First-principles data

With r2SCAN, we obtain for a neutral indium-on-niobium antisite (In_Nb) (site 5 of 5) in orthorhombic Nb12InSb3 [No. 47] (cell size N_atoms = 32) an average nearest-neighbor outward relaxation at the defect site of 0.043 Å and a largest host-atom relaxation distance of 0.124 Å.
With r2SCAN, we obtain for a neutral Al vacancy (site 2 of 4) in In2Al4P5Sb [Cm] (36-atom cell) an average nearest-neighbor outward relaxation at the defect site of 0.007 Å and a largest host-atom relaxation distance of 0.526 Å.
Calculations on a neutral vacancy on the copper sublattice (V_Cu) in cubic TiNi4Cu [No. 216] (cell size N_atoms = 24) with r2SCAN yield an average nearest-neighbor outward relaxation at the defect site of 0.000 Å and a largest host-atom relaxation distance of 0.028 Å.
Calculations on a neutral vacancy on the indium sublattice (V_In) in trigonal AuInSb [No. 156] (cell size N_atoms = 27) with r2SCAN yield an average nearest-neighbor outward relaxation at the defect site of -0.212 Å and a largest host-atom relaxation distance of 2.116 Å.
With r2SCAN, we obtain for a neutral copper-on-yttrium antisite (Cu_Y) (14-fold site) in trigonal Y6CuBi2 [No. 157] (cell size N_atoms = 27) an average nearest-neighbor outward relaxation at the defect site of -0.046 Å and a largest host-atom relaxation distance of 0.218 Å.
With r²SCAN+D3(BJ), we obtain for a neutral vacancy on the antimony sublattice (V_Sb) (site 2 of 5) in rhombohedral Sb10Se3 [No. 166] (cell size N_atoms = 52) an average nearest-neighbor outward relaxation at the defect site of -0.184 Å and a largest host-atom relaxation distance of 0.445 Å.
With r2SCAN, we obtain for a neutral vacancy on the phosphorus sublattice (V_P) (site 5 of 7) in rhombohedral In3Ga2Al2P7 [No. 160] (cell size N_atoms = 42) an average nearest-neighbor outward relaxation at the defect site of -0.126 Å and a largest host-atom relaxation distance of 0.724 Å.
With r2SCAN, we obtain for a neutral vacancy on the chromium sublattice (V_Cr) (14-fold site) in tetragonal Cr8Rh [No. 139] (cell size N_atoms = 27) an average nearest-neighbor outward relaxation at the defect site of -0.008 Å and a largest host-atom relaxation distance of 0.050 Å.
With r2SCAN, we obtain for a neutral Ge vacancy (next to 6 Hf and 3 Ti) in HfTiGe [P31m] (27-atom cell) an average nearest-neighbor outward relaxation at the defect site of 0.001 Å and a largest host-atom relaxation distance of 0.084 Å.
Calculations on a neutral Sc-on-Al antisite in Sc2GaAlN4 [Pm] (32-atom cell) with r2SCAN yield an average nearest-neighbor outward relaxation at the defect site of 0.152 Å and a largest host-atom relaxation distance of 0.172 Å.
Calculations on a neutral vacancy on the selenium sublattice (V_Se) (site 4 of 4) in orthorhombic Pb5Sn2Se7 [No. 71] (cell size N_atoms = 28) with r2SCAN yield an average nearest-neighbor outward relaxation at the defect site of -0.097 Å and a largest host-atom relaxation distance of 0.205 Å.
With r2SCAN, we obtain for a neutral As vacancy (site 1 of 3) in In2NAs [P1] (24-atom cell) an average nearest-neighbor outward relaxation at the defect site of -0.122 Å and a largest host-atom relaxation distance of 0.491 Å.
With r2SCAN, we obtain for a neutral platinum-on-lanthanum antisite (Pt_La) (next to 7 Pt) in orthorhombic La4Pt3Au [No. 25] (cell size N_atoms = 32) an average nearest-neighbor outward relaxation at the defect site of 0.099 Å and a largest host-atom relaxation distance of 0.493 Å.
Calculations on a neutral vacancy on the sulfur sublattice (V_S) in trigonal CsCu3S2 [No. 164] (cell size N_atoms = 36) with r2SCAN yield an average nearest-neighbor outward relaxation at the defect site of 0.001 Å and a largest host-atom relaxation distance of 0.253 Å.
With r²SCAN+D3(BJ), we obtain for a neutral selenium-on-tellurium antisite (Se_Te) (site 1 of 3) in triclinic Ga8Te3SeS4 [No. 1] (cell size N_atoms = 32) an average nearest-neighbor outward relaxation at the defect site of -0.045 Å and a largest host-atom relaxation distance of 0.071 Å.
With r2SCAN, we obtain for a neutral vacancy on the palladium sublattice (V_Pd) (next to 4 Cu, 2 Hf and 6 Pd) in monoclinic HfPd5Cu2 [No. 12] (cell size N_atoms = 32) an average nearest-neighbor outward relaxation at the defect site of -0.053 Å and a largest host-atom relaxation distance of 0.125 Å.
With r2SCAN, we obtain for a neutral Cu-on-Ag antisite in IrAgCu6 [P4/mmm] (32-atom cell) an average nearest-neighbor outward relaxation at the defect site of -0.055 Å and a largest host-atom relaxation distance of 0.068 Å.
Calculations on a neutral vacancy on the tungsten sublattice (V_W) (site 2 of 2) in monoclinic NbWCN [No. 8] (cell size N_atoms = 24) with r2SCAN yield an average nearest-neighbor outward relaxation at the defect site of 0.149 Å and a largest host-atom relaxation distance of 0.183 Å.
With r2SCAN, we obtain for a neutral vacancy on the sulfur sublattice (V_S) (next to 1 Al, 1 Ga and 1 In) in monoclinic InGaAl2S6 [No. 15] (cell size N_atoms = 40) an average nearest-neighbor outward relaxation at the defect site of 0.165 Å and a largest host-atom relaxation distance of 1.228 Å.
With r2SCAN, we obtain for a neutral Rh vacancy in MoRhP [Pnma] (24-atom cell) an average nearest-neighbor outward relaxation at the defect site of -0.064 Å and a largest host-atom relaxation distance of 0.158 Å.
With r2SCAN, we obtain for a neutral Sb vacancy (site 2 of 7) in InGa6Sb7 [P1] (28-atom cell) an average nearest-neighbor outward relaxation at the defect site of -0.345 Å and a largest host-atom relaxation distance of 1.225 Å.
Calculations on a neutral arsenic-on-aluminum antisite (As_Al) (site 2 of 6) in monoclinic GaAl6As6Sb [No. 8] (cell size N_atoms = 42) with r2SCAN yield an average nearest-neighbor outward relaxation at the defect site of 0.133 Å and a largest host-atom relaxation distance of 0.195 Å.
With r2SCAN, we obtain for a neutral Zn-on-W antisite in WZn6 [Fm-3m] (28-atom cell) an average nearest-neighbor outward relaxation at the defect site of 0.042 Å and a largest host-atom relaxation distance of 0.042 Å.
With r2SCAN, we obtain for a neutral vacancy on the lithium sublattice (V_Li) in monoclinic Cs2Na3LiAs2 [No. 6] (cell size N_atoms = 32) an average nearest-neighbor outward relaxation at the defect site of -0.079 Å and a largest host-atom relaxation distance of 0.586 Å.